Crystal & Space group & Functional & Magnetic moment per atom [Bohr magnetons per atom] \\
\hline
In₄Se₃S₃ & I4₁md & DFT (r2SCAN) & 0.00 \\